DFT results

gaseous RuH(CO)4, name: tetracarbonylhydridoruthenium by binary-encounter-Bethe (BEB) theory on Hartree-Fock orbitals with an ωB97M-V threshold (remark: not checked against measurements; Hartree-Fock's electronic state may differ from DFT's) -> σ_ion (total, electron impact, 50 eV) 12.8 Å², σ_ion (total, electron impact, 70 eV) 14.4 Å², σ_ion (total, electron impact, 100 eV) 14.8 Å², σ_ion (total, electron impact, 200 eV) 12.8 Å², σ_ion (total, electron impact, 500 eV) 8.01 Å², σ_ion (total, electron impact, 1000 eV) 4.99 Å²
gaseous ScI, name: scandium monoiodide by binary-encounter-Bethe (BEB) theory on Hartree-Fock orbitals with an ωB97M-V threshold (remark: not checked against measurements; Hartree-Fock's electronic state may differ from DFT's; a ground state's spin is unsure) -> σ_ion (total, electron impact, 50 eV) 10.7 Å², σ_ion (total, electron impact, 70 eV) 10.3 Å², σ_ion (total, electron impact, 100 eV) 9.24 Å², σ_ion (total, electron impact, 200 eV) 6.67 Å², σ_ion (total, electron impact, 500 eV) 3.69 Å², σ_ion (total, electron impact, 1000 eV) 2.19 Å²
gaseous Ag(CO), name: carbonylsilver by binary-encounter-Bethe (BEB) theory on Hartree-Fock orbitals with an ωB97M-V threshold (remark: not checked against measurements; Hartree-Fock's electronic state may differ from DFT's) -> σ_ion (total, electron impact, 50 eV) 7.27 Å², σ_ion (total, electron impact, 70 eV) 7.76 Å², σ_ion (total, electron impact, 100 eV) 7.74 Å², σ_ion (total, electron impact, 200 eV) 6.55 Å², σ_ion (total, electron impact, 500 eV) 4.12 Å², σ_ion (total, electron impact, 1000 eV) 2.58 Å²
gaseous Ga(SiH3), name: (silyl)gallium by binary-encounter-Bethe (BEB) theory on Hartree-Fock orbitals with an ωB97M-V threshold (remark: not checked against measurements) -> σ_ion (total, electron impact, 50 eV) 8.63 Å², σ_ion (total, electron impact, 70 eV) 8.50 Å², σ_ion (total, electron impact, 100 eV) 7.81 Å², σ_ion (total, electron impact, 200 eV) 5.84 Å², σ_ion (total, electron impact, 500 eV) 3.41 Å², σ_ion (total, electron impact, 1000 eV) 2.11 Å²
gaseous ReMe3, name: trimethylrhenium by binary-encounter-Bethe (BEB) theory on Hartree-Fock orbitals with an ωB97M-V threshold (remark: not checked against measurements; Hartree-Fock's electronic state may differ from DFT's) -> σ_ion (total, electron impact, 50 eV) 14.7 Å², σ_ion (total, electron impact, 70 eV) 15.3 Å², σ_ion (total, electron impact, 100 eV) 14.7 Å², σ_ion (total, electron impact, 200 eV) 11.5 Å², σ_ion (total, electron impact, 500 eV) 6.70 Å², σ_ion (total, electron impact, 1000 eV) 4.05 Å²
gaseous InMe2(NMe3), name: dimethyl(trimethylamine)indium by binary-encounter-Bethe (BEB) theory on Hartree-Fock orbitals with an ωB97M-V threshold (remark: not checked against measurements) -> σ_ion (total, electron impact, 50 eV) 19.8 Å², σ_ion (total, electron impact, 70 eV) 20.9 Å², σ_ion (total, electron impact, 100 eV) 20.3 Å², σ_ion (total, electron impact, 200 eV) 16.2 Å², σ_ion (total, electron impact, 500 eV) 9.65 Å², σ_ion (total, electron impact, 1000 eV) 5.89 Å²
gaseous GaMe(NMe2)2, name: bis(dimethylamido)(methyl)gallium by binary-encounter-Bethe (BEB) theory on Hartree-Fock orbitals with an ωB97M-V threshold (remark: not checked against measurements) -> σ_ion (total, electron impact, 50 eV) 20.0 Å², σ_ion (total, electron impact, 70 eV) 21.3 Å², σ_ion (total, electron impact, 100 eV) 20.9 Å², σ_ion (total, electron impact, 200 eV) 16.8 Å², σ_ion (total, electron impact, 500 eV) 10.1 Å², σ_ion (total, electron impact, 1000 eV) 6.23 Å²
gaseous InMe(OSiH3), name: methyl(siloxo)indium by binary-encounter-Bethe (BEB) theory on Hartree-Fock orbitals with an ωB97M-V threshold (remark: not checked against measurements) -> σ_ion (total, electron impact, 50 eV) 11.6 Å², σ_ion (total, electron impact, 70 eV) 12.4 Å², σ_ion (total, electron impact, 100 eV) 12.1 Å², σ_ion (total, electron impact, 200 eV) 9.74 Å², σ_ion (total, electron impact, 500 eV) 5.86 Å², σ_ion (total, electron impact, 1000 eV) 3.60 Å²
gaseous Sn(NMe2)4, name: tetrakis(dimethylamido)tin (TDMASn) by binary-encounter-Bethe (BEB) theory on Hartree-Fock orbitals with an ωB97M-V threshold (remark: not checked against measurements) -> σ_ion (total, electron impact, 50 eV) 32.6 Å², σ_ion (total, electron impact, 70 eV) 34.6 Å², σ_ion (total, electron impact, 100 eV) 33.8 Å², σ_ion (total, electron impact, 200 eV) 26.8 Å², σ_ion (total, electron impact, 500 eV) 15.7 Å², σ_ion (total, electron impact, 1000 eV) 9.51 Å²
gaseous Ru(PH3), name: (phosphine)ruthenium by binary-encounter-Bethe (BEB) theory on Hartree-Fock orbitals with an ωB97M-V threshold (remark: not checked against measurements; Hartree-Fock's electronic state may differ from DFT's; a species has a lower, rearranged form) -> σ_ion (total, electron impact, 50 eV) 10.1 Å², σ_ion (total, electron impact, 70 eV) 10.3 Å², σ_ion (total, electron impact, 100 eV) 9.73 Å², σ_ion (total, electron impact, 200 eV) 7.55 Å², σ_ion (total, electron impact, 500 eV) 4.39 Å², σ_ion (total, electron impact, 1000 eV) 2.66 Å²
gaseous AlCl2(PH3), name: dichloro(phosphine)aluminium by binary-encounter-Bethe (BEB) theory on Hartree-Fock orbitals with an ωB97M-V threshold (remark: not checked against measurements) -> σ_ion (total, electron impact, 50 eV) 13.8 Å², σ_ion (total, electron impact, 70 eV) 14.0 Å², σ_ion (total, electron impact, 100 eV) 13.1 Å², σ_ion (total, electron impact, 200 eV) 9.82 Å², σ_ion (total, electron impact, 500 eV) 5.50 Å², σ_ion (total, electron impact, 1000 eV) 3.26 Å²
gaseous Ru(CO)3(NH3), name: amminetricarbonylruthenium by binary-encounter-Bethe (BEB) theory on Hartree-Fock orbitals with an ωB97M-V threshold (remark: not checked against measurements; Hartree-Fock's electronic state may differ from DFT's) -> σ_ion (total, electron impact, 50 eV) 15.6 Å², σ_ion (total, electron impact, 70 eV) 17.0 Å², σ_ion (total, electron impact, 100 eV) 17.1 Å², σ_ion (total, electron impact, 200 eV) 14.3 Å², σ_ion (total, electron impact, 500 eV) 8.80 Å², σ_ion (total, electron impact, 1000 eV) 5.44 Å²
gaseous ZrCp, name: (cyclopentadienyl)zirconium by binary-encounter-Bethe (BEB) theory on Hartree-Fock orbitals with an ωB97M-V threshold (remark: not checked against measurements; Hartree-Fock's electronic state may differ from DFT's; a ground state's spin is unsure) -> σ_ion (total, electron impact, 50 eV) 17.4 Å², σ_ion (total, electron impact, 70 eV) 17.5 Å², σ_ion (total, electron impact, 100 eV) 16.5 Å², σ_ion (total, electron impact, 200 eV) 12.6 Å², σ_ion (total, electron impact, 500 eV) 7.26 Å², σ_ion (total, electron impact, 1000 eV) 4.37 Å²
gaseous Hf(NH2)(NMe2), name: amido(dimethylamido)hafnium by binary-encounter-Bethe (BEB) theory on Hartree-Fock orbitals with an ωB97M-V threshold (remark: not checked against measurements; Hartree-Fock's electronic state may differ from DFT's) -> σ_ion (total, electron impact, 50 eV) 15.5 Å², σ_ion (total, electron impact, 70 eV) 15.9 Å², σ_ion (total, electron impact, 100 eV) 15.2 Å², σ_ion (total, electron impact, 200 eV) 11.8 Å², σ_ion (total, electron impact, 500 eV) 6.87 Å², σ_ion (total, electron impact, 1000 eV) 4.15 Å²
gaseous Mo(NtBu), name: (tert-butylimido)molybdenum by binary-encounter-Bethe (BEB) theory on Hartree-Fock orbitals with an ωB97M-V threshold (remark: not checked against measurements; Hartree-Fock's electronic state may differ from DFT's; a ground state's spin is unsure) -> σ_ion (total, electron impact, 50 eV) 16.5 Å², σ_ion (total, electron impact, 70 eV) 17.2 Å², σ_ion (total, electron impact, 100 eV) 16.6 Å², σ_ion (total, electron impact, 200 eV) 13.1 Å², σ_ion (total, electron impact, 500 eV) 7.71 Å², σ_ion (total, electron impact, 1000 eV) 4.68 Å²
gaseous SiH3(NsBu2), name: (di-sec-butylamino)silane (DSBAS) by binary-encounter-Bethe (BEB) theory on Hartree-Fock orbitals with an ωB97M-V threshold (remark: not checked against measurements) -> σ_ion (total, electron impact, 50 eV) 25.3 Å², σ_ion (total, electron impact, 70 eV) 27.0 Å², σ_ion (total, electron impact, 100 eV) 26.2 Å², σ_ion (total, electron impact, 200 eV) 20.7 Å², σ_ion (total, electron impact, 500 eV) 12.1 Å², σ_ion (total, electron impact, 1000 eV) 7.29 Å²
gaseous As(NMe2)3, name: tris(dimethylamino)arsine by binary-encounter-Bethe (BEB) theory on Hartree-Fock orbitals with an ωB97M-V threshold (remark: not checked against measurements) -> σ_ion (total, electron impact, 50 eV) 25.1 Å², σ_ion (total, electron impact, 70 eV) 26.7 Å², σ_ion (total, electron impact, 100 eV) 26.1 Å², σ_ion (total, electron impact, 200 eV) 20.7 Å², σ_ion (total, electron impact, 500 eV) 12.1 Å², σ_ion (total, electron impact, 1000 eV) 7.32 Å²
gaseous Ir(cod), name: (1,5-cyclooctadiene)iridium by binary-encounter-Bethe (BEB) theory on Hartree-Fock orbitals with an ωB97M-V threshold (remark: not checked against measurements; Hartree-Fock's electronic state may differ from DFT's) -> σ_ion (total, electron impact, 50 eV) 25.6 Å², σ_ion (total, electron impact, 70 eV) 26.8 Å², σ_ion (total, electron impact, 100 eV) 26.0 Å², σ_ion (total, electron impact, 200 eV) 20.5 Å², σ_ion (total, electron impact, 500 eV) 12.0 Å², σ_ion (total, electron impact, 1000 eV) 7.27 Å²
gaseous Zr(NEt2), name: (diethylamido)zirconium by binary-encounter-Bethe (BEB) theory on Hartree-Fock orbitals with an ωB97M-V threshold (remark: not checked against measurements; Hartree-Fock's electronic state may differ from DFT's; a ground state's spin is unsure) -> σ_ion (total, electron impact, 50 eV) 18.3 Å², σ_ion (total, electron impact, 70 eV) 18.8 Å², σ_ion (total, electron impact, 100 eV) 17.9 Å², σ_ion (total, electron impact, 200 eV) 13.8 Å², σ_ion (total, electron impact, 500 eV) 8.00 Å², σ_ion (total, electron impact, 1000 eV) 4.82 Å²
gaseous Zn(Me-amd)2, name: bis(N,N'-dimethylacetamidinato)zinc by binary-encounter-Bethe (BEB) theory on Hartree-Fock orbitals with an ωB97M-V threshold (remark: not checked against measurements) -> σ_ion (total, electron impact, 50 eV) 29.0 Å², σ_ion (total, electron impact, 70 eV) 31.2 Å², σ_ion (total, electron impact, 100 eV) 30.8 Å², σ_ion (total, electron impact, 200 eV) 25.1 Å², σ_ion (total, electron impact, 500 eV) 15.2 Å², σ_ion (total, electron impact, 1000 eV) 9.38 Å²